{"compound": "hydrogen-terminated Si(001)-2×1 surface", "system": "neutral N atom on Si's site, 2.36 nm² cell", "method": "r2SCAN+rVV10", "remark": "includes a rearrangement of the surface; the dopant has lost some of that site's bonds", "mean length of the N atom's bonds to the host (in the second atomic layer) [Å]": 1.80}